* orthorhombic CSnPb2 in Pmn2_1, #31: PBEsol V/N 27.3 Å³ per atom
* monoclinic SrOsO3 in C2/m, #12, (001) surface plane, 8.2 Å thick film: PBEsol E_vac − E_VBM 4.11 eV
* hexagonal Y3Ag3Si2Ge in P-62m, #189, (10-10) surface plane, 12.1 Å thick film: vdW-DF density of states within about 0.2 eV of the Fermi energy 0.248 states/eV per atom
* trigonal BaLa2Se3 in P-3m1, #164, neutral La on the Ba site, 24 atoms per supercell, pure elements as reference: SG4 defect formation enthalpy ΔHf 0.21 eV
* Ta2Ti5WMo4 in I4/mmm: MACE-MPA-0 (machine-learned potential) ΘD (elastic) 233.3 K
* trigonal YInSe3 in P3m1, #156: r2SCAN+D3(BJ) cell length a 4.145 angstrom, c-axis length 9.667 angstrom
* tetragonal AgBSe2 in I-42d, #122, (110) surface plane, 4.0 Å thick film: r2SCAN E_vac − E_VBM 6.17 eV
* Mg3RuRh2Sn3 in P-62m, neutral Mg vacancy, 27-atom cell, from the pure elements: r2SCAN defect formation enthalpy ΔHf 1.87 eV
* orthorhombic K2AuCoO4 in Amm2, #38, (010) surface plane, 4.4 Å thick film: r2SCAN+rVV10 largest atomic spin magnetic moment 1.615 μB
* CsKPdH4 in I-4m2, Ba substituting for Cs, 1 in 4: HSE06 (remark: doubtful) net spin magnetisation per cell 0.250 μB, largest atomic spin magnetic moment 0.013 μB
* rhombohedral La2Rh3Al in R-3m, #166, neutral interstitial H, 24-atom simulation cell: r2SCAN+SOC density of states within about 0.4 eV of the Fermi energy 0.415 states/eV per atom
* Ba2NCl in R-3m, S substituting for Cl, 1 in 7: PBEsol net spin magnetisation per cell 1 μB, largest atomic spin magnetic moment 0.131 μB
* orthorhombic Cd2HgTe3 in Imm2, #44, (010) surface plane, 6.9 Å thick film: PBEsol conduction band minimum below the vacuum level 3.84 eV
* orthorhombic ordered Zr0.75Ti0.25O2 in Fmm2, #42, Y dopant on a Zr site (4-fold site), 1 out of 6: r2SCAN net spin magnetisation per cell 1 μB, largest atomic spin magnetic moment 0.133 μB
* Y2PtIn, (110) film, about 10 Å thick (on the ordered crystal's own axes), with Al for the outermost In: PBEsol average nearest-neighbor distance 2.912 angstrom, thickness d from the bottommost to the topmost atom 7.502 angstrom, nearest-neighbour distance from a substitution site to the rest of the slab 3.129 angstrom
* trigonal CoAg2Cu3 in P-3m1, #164, (10-10) surface plane, 9.2 Å thick film: GAM density of states within about 0.2 eV of the Fermi energy 0.603 states/eV per atom, spin polarization ratio near the Fermi energy -51.63 %, largest atomic spin magnetic moment 1.858 μB
* cubic MgLa7 in Fm-3m, #225, neutral Mg on the La site (next to 12 La), 32-atom simulation cell: PBEsol density of states within about 0.4 eV of the Fermi energy 1.299 states/eV per atom
* cubic MnSb2 (manganese diantimonide) in Pa-3, #205, (111) surface plane, 3.7 Å thick film: PBEsol average nearest-neighbor distance 2.795 angstrom, film thickness measured between the outermost atomic centers 1.828 angstrom, shortest interatomic distance d_min 2.795 angstrom
* tetragonal TaAsO5 in P4/n, #85, (100) surface plane, 10.0 Å thick film: r2SCAN+D3(BJ) E_vac − E_VBM 8.00 eV
* cubic V2Si2O7 in Fd-3m, #227, S dopant on an O site (next to 4 V), 1 out of 28: r2SCAN+rVV10 (remark: doubtful: it includes the strain energy of another functional's geometry) substitution energy 5.68 eV
* tetragonal Sc3RuPd2 in P4/mmm, #123, (101) surface plane, 9.2 Å thick film: r2SCAN+rVV10 electron work function 3.72 eV
* orthorhombic Ca5Si2Bi in Fmmm, #69, neutral vacancy on the Si sublattice, 32 atoms per supercell, pure elements as reference: PET-OMAD-S (machine-learned potential) defect formation enthalpy ΔHf 1.99 eV
* Zr2Zn3 in Fdd2: HSE12s theoretical band-gap energy 0.00 eV
* tetragonal Co2NiAg in P4mm, #99, (110) surface plane, 5.5 Å thick film: r2SCAN density of states within about 0.2 eV of the Fermi energy 0.923 states/eV per atom, spin polarization ratio near the Fermi energy -65.31 %, largest atomic spin magnetic moment 2.030 μB